DFT results

PBEsol+DMFT at 600 K with a fixed double counting run on MgPd6Ga8 (R-3) finished: spectral weight on magnetic ions normalised to the total at the poorer edge of the DMFT energy gap, assigned 0 if there is no gap or a broad band sets it = 0.00 %
DFT-r2SCAN run on rocksalt VC (Fm-3m) finished: theoretical density = 5.87 g/cm3, energy relative to the most stable decomposition products = 72 meV atom⁻¹, cohesive energy = 6.68 eV atom⁻¹, Fermi-level density of states = 0.54 per eV per atom [lab value: density = 5.77 g/cm³ (specific gravity), cohesive energy = 338 kcal/mol]
PBEsol+DMFT at 600 K with a fixed double counting run on C14 TiMn2, double counting: fixed, bands: pbesol, kelvin: 600 finished: spectral weight on magnetic ions normalised to the total at the poorer edge of the DMFT energy gap, assigned 0 if there is no gap or a broad band sets it = 0.00 %
DFT-r2SCAN run on Ba4Sb2O9 (P2_1/c) finished: modulus of rigidity (G) = 26 GPa, Young's modulus = 70 GPa
r2SCAN+U run on LiMn2Ti2VO8 (P43212), element: Li finished: average lithium binding energy = 2.86 eV, mean deinsertion voltage from the starting composition to the Li-free host = 2.86 V, Li-induced volumetric strain with respect to the empty framework = -0.1 %, E_hull of the fully Li-depleted phase (that phase excluded from the hull) = 29 meV atom⁻¹, largest strain induced by complete lithium deinsertion = 0.5 %
DFT-r2SCAN run on Ti5Fe2GeC5 (P4/mmm) finished: atomic volume = 10.8 A^3/atom
DFT-HSE06 run on SrNi6Al6TiO18 (R-3) finished: calculated minimum direct energy gap = 3.75 eV, theoretical density = 5.13 g/cm3
rev-vdW-DF2 run on GeTeSe (P21/m) finished: atomic volume = 27.1 A^3/atom
DFT-r2SCAN run on SrSc3As3 (R-3c) finished: E_f = -1.33 eV atom⁻¹
r2SCAN+rVV10 run on Cu3VO6 (P-1) finished: theoretical density = 4.83 g/cm3, energy relative to the most stable decomposition products = 23 meV atom⁻¹, cohesive energy = 4.80 eV atom⁻¹
r2SCAN+rVV10 run on Bi2Pd2O2Te (I4mm) finished: theoretical density = 10.08 g/cm3, energy relative to the most stable decomposition products = 174 meV atom⁻¹, cohesive energy = 3.83 eV atom⁻¹, Fermi-level density of states = 0.16 per eV per atom
r2SCAN+rVV10 run on Mn3SiBi2 (P-6m2) finished: E_f = 0.00 eV atom⁻¹